Simulation summary

We ran r2SCAN meta-GGA on Nb3 Ru1 (space group Fm-3m) and found that its volume is 16.6 Å³/atom.
We ran PET-OMat-S (machine-learned potential) on ordered EuSe₀.₅Te₀.₅ (space group Pmmn) and found that its bulk modulus is 38 GPa.